Ga3AlO6 [Cm], +1% uniaxial strain along [001] / DFT (PBE) / unit-cell edge length a: 12.25 angstrom / cell length b: 3.041 angstrom / unit cell dimension c: 5.897 angstrom / mass density: 5.184 g/cm³ / avg. NN distance rNN: 1.880 angstrom / distance from gallium to the closest atom in its first coordination shell: 1.857 angstrom